First-principles data

Q: What does DFT-PBEsol give for GaAl<sub>7</sub>Sb<sub>7</sub>As (space group Pmm2, no. 25)?
A: The electron effective mass is 0.08 mₑ.